| Compound | Symmetry | Functional | Remark | Density of states within about 0.4 eV of the Fermi level [states/eV per atom] |
|---|---|---|---|---|
| indium telluride (In2Te) | P-3m1 | MS-PBEl | doubtful | 0.289 |